{"compound": "WRu4NiAl2", "space_group": "R-3m", "system": "-1.2% biaxial strain in the (10-10) plane", "method": "DFT (r2SCAN)", "DOS near EF (about ±0.2 eV) [states/eV per atom]": 0.643, "strain-induced change in total energy [meV per atom]": 5.873, "average of the two in-plane principal stresses (tension taken as positive) [GPa]": -5.953}
{"compound": "HfSn2Te6", "space_group": "C2/m", "method": "r2SCAN+D3(BJ)", "remark": "doubtful", "DOS near EF (about ±0.2 eV) [states/eV per atom]": 0.417}